Formula, Space group, Case, Functional, Remark, Result
TaW2Mo2, "C2/m, monoclinic", "(100) facet, 19.4 Å film", rev-vdW-DF2, -, density of states within about 0.2 eV of the Fermi level 0.626 states/eV per atom
InGaSb2, Cm, -, r2SCAN meta-GGA, -, density of states within about 0.2 eV of the Fermi level 0.348 states/eV per atom
Al3Ni2, -, "(0001) film, about 10 Å thick, with Pt for the outermost Al", DFT (PBE), -, density of states within about 0.2 eV of the Fermi level 0.523 states/eV per atom
IrPtGeSi, "Pmn2_1, orthorhombic", -, DFT-LDA, -, density of states within about 0.2 eV of the Fermi level 0.149 states/eV per atom
ZrSnTe4, "P2/m, monoclinic", "nanosheet, 1 layer", rev-vdW-DF2, -, density of states within about 0.2 eV of the Fermi level 0.374 states/eV per atom
PtCuSn2, "P-3m1, trigonal", -, DFT-LDA, -, density of states within about 0.2 eV of the Fermi level 0.346 states/eV per atom; mean Fermi velocity 9.672 10⁵ m/s
WMo2, "Fmmm, orthorhombic", "(001) facet, 13.3 Å film", DFT (PBEsol), -, density of states within about 0.2 eV of the Fermi level 0.761 states/eV per atom
Ir2Pd, "I4/mmm, tetragonal", "(100) facet, 5.5 Å film", DFT (PBEsol), -, density of states within about 0.2 eV of the Fermi level 1.901 states/eV per atom
face-centered cubic Pd, -, "(111) facet, 9.0 Å film", PW91, -, density of states within about 0.2 eV of the Fermi level 2.089 states/eV per atom
Ag, C2/m, -, PBE+D3(BJ), -, density of states within about 0.2 eV of the Fermi level 0.274 states/eV per atom; mean Fermi velocity 13.91 10⁵ m/s
NbO2, "P6_3/mmc, hexagonal", "nanosheet, 3 layers", r2SCAN meta-GGA, -, density of states within about 0.2 eV of the Fermi level 0.749 states/eV per atom
Nb5Sb4, "I4/m, tetragonal", -, DFT (PBEsol), -, density of states within about 0.2 eV of the Fermi level 0.461 states/eV per atom
PdNi2, "P-3m1, trigonal", -, r2SCAN meta-GGA, -, density of states within about 0.2 eV of the Fermi level 1.223 states/eV per atom; mean Fermi velocity 3.079 10⁵ m/s; spin polarisation near the Fermi level -74.33 %; largest spin moment on one atom 0.858 μB
Ag2CuIn, P3m1, -, DFT (PBEsol), -, density of states within about 0.2 eV of the Fermi level 0.276 states/eV per atom; mean Fermi velocity 10.68 10⁵ m/s; shear modulus (Hill average) 24.97 GPa; Young's modulus (Hill average) 69.18 GPa; elastic constant C11 130.3 GPa; elastic constant C12 90.36 GPa
YNiSi3, Cmmm, "(100) surface, 3.9 Å film", r2SCAN meta-GGA, -, density of states within about 0.2 eV of the Fermi level 0.555 states/eV per atom
PtCdPb, -, "slab model of the (110) surface, about 9 Å thick, with Li for the outermost Cd", revPBE, doubtful, density of states within about 0.2 eV of the Fermi level 0.510 states/eV per atom
CrSi, P213, "(001) surface, 4.6 Å film", DFT (PBE), -, density of states within about 0.2 eV of the Fermi level 0.633 states/eV per atom; largest spin moment on one atom 0.000 μB
C2As2Te, "P-3m1, trigonal", "nanosheet, 2 layers", r2SCAN+D3(BJ), -, density of states within about 0.2 eV of the Fermi level 0.203 states/eV per atom
CoPtSi2, "P2_1, monoclinic", -, DFT (PBE), -, density of states within about 0.2 eV of the Fermi level 0.399 states/eV per atom
ZrTaC2, "P4/mmm, tetragonal", -, DFT-LDA, -, density of states within about 0.2 eV of the Fermi level 0.291 states/eV per atom; mean Fermi velocity 7.274 10⁵ m/s
Ru3Co, "C2/m, monoclinic", "(001) facet, 13.7 Å film", r2SCAN meta-GGA, -, density of states within about 0.2 eV of the Fermi level 1.062 states/eV per atom; spin polarisation near the Fermi level 6.90 %; largest spin moment on one atom 1.670 μB
Mn, "Fm-3m, cubic", "(001) facet, 14.0 Å film", r2SCAN meta-GGA, doubtful, density of states within about 0.2 eV of the Fermi level 1.483 states/eV per atom
CoTe2, -, "slab model of the (010) surface, about 9 Å thick", DFT (PBEsol), -, density of states within about 0.2 eV of the Fermi level 0.660 states/eV per atom
RuNiAl2, -, "slab model of the (110) surface, about 10 Å thick, with Ge for the outermost Al", DFT (PBEsol), -, density of states within about 0.2 eV of the Fermi level 0.348 states/eV per atom
CsCl-type RuSi, "Pm-3m, cubic", "(110) facet, 8.3 Å film", DFT (PBE), -, density of states within about 0.2 eV of the Fermi level 0.432 states/eV per atom
CuAl4, "Immm, orthorhombic", "(001) facet, 21.1 Å film", DFT (PBEsol), -, density of states within about 0.2 eV of the Fermi level 0.388 states/eV per atom
IrAl, -, "(110) film, about 11 Å thick, with W for the outermost Al", rev-vdW-DF2, -, density of states within about 0.2 eV of the Fermi level 0.664 states/eV per atom
RhTe2, "Pnnm, orthorhombic", "(100) facet, 8.1 Å film", revPBE, -, density of states within about 0.2 eV of the Fermi level 0.638 states/eV per atom
MnO2, -, "slab model of the (100) surface, about 9 Å thick, with S for the outermost O", DFT-LDA, doubtful, density of states within about 0.2 eV of the Fermi level 0.526 states/eV per atom; spin polarisation near the Fermi level 19.61 %
Fe, -, "slab model of the (110) surface, about 8 Å thick, with Co for the outermost Fe", DFT (PBE), doubtful, density of states within about 0.2 eV of the Fermi level 1.005 states/eV per atom
fcc Cu, -, "(001) facet, 14.3 Å film", PBE+D3(BJ), -, density of states within about 0.2 eV of the Fermi level 0.281 states/eV per atom
MoReS4, "C2/m, monoclinic", "nanosheet, 2 layers", PBE+D3(BJ), -, density of states within about 0.2 eV of the Fermi level 0.455 states/eV per atom